{"compound": "individual manganese atom adsorbed on the (111) surface of silver under an equibiaxial compressive strain of 3%", "method": "DFT (PBEsol)", "remark": "not checked against measurements", "Ed (hopping, easiest direction) [eV]": 0.043}
{"compound": "amorphous SiO2 bearing 1.4 free OH groups per nm²", "system": "ligand transfer O* + PF5 → O-PF4* + F*, which hands F to a top Si atom (originally bonded to 4 O), 1.45 nm² cell", "method": "ωB97M-V//r²SCAN+rVV10", "remark": "not checked against measurements; one patch of a glass that a learned potential made; the site is in a strained three-membered ring; the surface is metastable, as it has a lower form", "intrinsic activation energy (relative to the adsorbed reactant) [eV]": 0.41, "ETS − E_separated reactants [eV]": -0.17, "maximum energy climb along the reaction path, from any state to a later one [eV]": 0.41}
{"compound": "amorphous Ga-Zn-O with Ga:Zn = 1:5", "system": "O atom (of those within 4 Å) whose 1s level changes most at an O vacancy (charge 0)", "method": "r²SCAN with a full core hole", "remark": "such values missed their lab check; a learned potential made the glass; some sites include a lasting rearrangement of the glass", "mean O K-edge absorption centroid energy of the 8 O atoms bonded to 1 Ga and 2 Zn (window 528–548 eV, broadening 1 eV, energy scale calibrated to the measured peak of ZnO) [eV]": 538.72, "mean O K-edge absorption centroid energy of the 6 O atoms bonded to 1 Ga and 3 Zn (window 528–548 eV, broadening 1 eV, energy scale calibrated to the measured peak of ZnO) [eV]": 538.69, "spectral center of mass of the oxygen K-edge XAS within 528–548 eV, after 1 eV broadening and alignment to the measured ZnO peak, mean over the 3 oxygen sites 3-fold coordinated by zinc [eV]": 538.70, "spectral center of mass of the oxygen K-edge XAS within 528–548 eV, after 1 eV broadening and alignment to the measured ZnO peak, mean over the 9 oxygen sites 4-fold coordinated by zinc [eV]": 538.73, "avg. O K-edge XAS ΔE_onset (28 sites, ref. same atom without defect) [eV]": -0.29, "ΔE_onset (O K-edge XAS, same atom with defect minus without, min over 28 sites) [eV]": -0.61}
{"compound": "gas-phase dissociative ionization e⁻ + BCl2(hmds) → BCl(hmds)⁺ + Cl + 2 e⁻", "system": "hmds: bis(trimethylsilyl)amido", "method": "ωB97M-V//ωB97X-D3(BJ)", "remark": "not checked against measurements", "thermochemical reaction threshold ΔE(0 K) [eV]": 10.27}
{"compound": "diamond (carbon)", "system": "N_{C}–Al_{C} pair, charge -1, spin 1/2, about Cs symmetry, nucleus: C with 4 C at 1.49 to 1.55 Å, 1.49 Å from the atom with the most spin, mean of 2 alike", "method": "DD-PBE0 on HSE06 geometries", "¹³C isotropic hyperfine parameter a_iso [MHz]": -23.2, "dipolar ¹³C hyperfine coupling constant T (A∥ = a_iso + 2T) [MHz]": 0.99, "Voronoi spin population of the atom [electrons]": 0.000}
{"compound": "the gas-phase dissociative electron attachment e⁻ + BMe2(dmae) → BMe(dmae) + CH3⁻", "system": "dmae: 2-dimethylaminoethoxo", "method": "r²SCAN-D4//ωB97X-D3(BJ)", "remark": "not checked against measurements", "thermochemical reaction threshold ΔE(0 K) [eV]": 3.85}
{"compound": "monoclinic hafnium oxide", "system": "Nb_{Hf}–Mg_{Hf} pair, charge 0, spin 1/2, about C1 symmetry, nucleus: Mg with 6 O at 2.10 to 2.23 Å, part of the defect, 2.17 Å from the atom with the most spin", "method": "r²SCAN on HSE06 geometries", "remark": "this charge is never the stable one; the isotropic part lacks core polarization", "²⁵Mg isotropic hyperfine coupling constant [MHz]": 2.12, "²⁵Mg axial hyperfine parameter b (A∥ = a + 2b) [MHz]": -0.20}
{"compound": "zinc-blende gallium arsenide", "system": "V_{Ga}–Se_{As} pair, charge 0, spin 1, about Cs symmetry, nucleus: As with 4 Ga at 2.45 to 2.47 Å, 4.08 Å from the atom with the most spin, mean of 2 alike", "method": "HSE06 hybrid DFT", "remark": "the ground state is unsure; the isotropic part lacks core polarization; in a test radical the isotropic part was over 25% off the all-electron value", "smallest-magnitude principal value of the ⁷⁵As hyperfine tensor [MHz]": -0.29, "⁷⁵As hyperfine principal component A2 (ordered by magnitude) [MHz]": -0.80, "largest-magnitude principal value of the ⁷⁵As hyperfine tensor [MHz]": 26.9}
{"compound": "wurtzite beryllium oxide", "system": "F_{i} defect, charge -1", "method": "r²SCAN + T-matrix", "remark": "not checked against measurements; the defect's scattering is probably a little low; a charged defect's resonance can depend on the cell's size", "lowest phonon scattering resonance frequency (sharp or broad) from phase-shift analysis [THz]": 6.9}
{"compound": "OH-terminated amorphous InGaZnO4 (6.9 OH nm⁻²)", "system": "surface O atom (bonded to Ga and In; 1.2 Å below the adsorbate-free surface's top heavy atom) beside the adsorbed product of the step O-H* + O-AlMe(OiPr)* → (O)2Al(OiPr)* + CH4 (earlier: AlMe2(OiPr) monomer binds at O-H and loses Me as CH4), coverage 0.86 per nm²", "method": "HSE06 ΔSCF on r²SCAN+rVV10 geometries", "remark": "its lab check passed, but had no case like this; one small patch, and a learned potential made the glass; the surface is metastable, as it has a lower form; the product may have lower forms", "BE(O 1s) relative to E_vac of the surface prior to adsorption (single-line experimental calibration) [eV]": 533.91, "EB(O 1s) − EB(substrate O 1s) [eV]": -0.63}
{"compound": "the reaction MoH2Cp2* → MoH2(cyclo[CCHCHCHCH])(Cp)* + H* on Si-terminated tetragonal MoSi2(112) precovered with 7.3 H per nm²", "system": "1.65 nm² cell", "method": "rev-vdW-DF2", "C-H separation at the saddle point for the dissociating bond [angstrom]": 1.28, "TS imaginary mode frequency with a frozen slab (absolute value) [cm^-1]": 196, "total net Bader charge of the adsorbed species in the TS geometry [e]": 0.13, "E_ZPE(TS) − E_ZPE(IS) [eV]": -0.12}
{"compound": "P diffusion into the Si/Ti-terminated TiSi(210) surface", "system": "axes b < c < a, 1.0 P atoms/nm², from its most stable site up to 2.15 Å deep to that 2.15 to 4.3 Å deep", "method": "BEEF-vdW on rescaled rev-vdW-DF2 geometries", "remark": "not checked against measurements; metastable, as a structure with a displaced host atom lies over 1 eV lower; the saddle leads to a state with a displaced host atom; not the effective barrier, as the route passes a lower minimum that would trap the atom", "energy of the saddle point relative to the starting site, without zero-point energy [eV]": 1.23}
{"compound": "amorphous In-Ga-O with In:Ga = 1:2", "system": "O atom (bonded to 2 In and 1 Ga at 1.79 to 2.11 Å), defect-free, quenched sample 5", "method": "HSE06 on r²SCAN geometries", "remark": "such values missed their lab check; a learned potential made the glass", "¹⁷O QCC (C_Q) [MHz]": 3.85}
{"compound": "aqueous conversion of [Hf(C6H4NO2)(OH)(H2O)5]²⁺ (dodecahedral, singlet, ligand bound by 1 carboxyl O and 1 ring N) to [Hf(C6H5NO2)(OH)2(H2O)3]²⁺ (octahedral, singlet, ligand bound by 1 carboxyl O, protonated at ring N)", "system": "balanced by liquid water; ligand, in any protonation state: picolinate", "method": "PBE0-D3(BJ)/SMD//B3LYP-D4 with no outer waters", "remark": "not checked against measurements", "ΔG° at 25 °C [kJ/mol]": -8.7}
{"compound": "the gas-phase dissociative electron attachment e⁻ + CuF(hfac) → CuF⁻ + hfac", "system": "hfac: hexafluoroacetylacetonato", "method": "ωB97M-V//ωB97X-D3(BJ)", "remark": "not checked against measurements", "thermochemical reaction threshold ΔE(0 K) [eV]": 2.00}
{"compound": "H_i defect in amorphous In-W oxide, cation ratio In:W = 5:1", "system": "mean over sites", "method": "HSE06 + transition-state theory with r²SCAN prefactors", "remark": "a learned potential made the glass; not checked against measurements", "log10 of the intersite proton jump rate in Hz at 100 °C, lowest-barrier hop between O sites, charge state +1": 3.2}